Computed values

* glassy GeSe2, one H2O molecule, at one cell's bottleneck, centred 2.05 Å from the nearest atom of the undisturbed glass, closest contact H to Se 2.26 Å: transition-state theory on r2SCAN+rVV10 (remark: not checked against measurements; a learned potential made the glass; may hold only below about 10^3 Pa; a lower path may be missing; uncertain by an order of magnitude or more; a real film may be far more permeable) decimal logarithm of the permeability P (mol m⁻¹ s⁻¹ Pa⁻¹) of that simulation cell in the dilute-gas limit at 25 °C -19.7
* wurtzite ZnO(10-10) fluorinated to 11.9 F/nm², O atom (bonded to H and C, and to Zn of the surface; donating an H bond to O) of intact adsorbed EtOH, coverage 0.75 per nm²: HSE06 ΔSCF on r2SCAN+rVV10 geometries (remark: its lab check passed, but had no case like this; the surface is metastable, as it has a lower form) O 1s core-level binding energy (CLBE, from the surface's pre-adsorption vacuum level, aligned to one measured peak) 538.84 eV, O 1s CLS relative to the substrate component 1.59 eV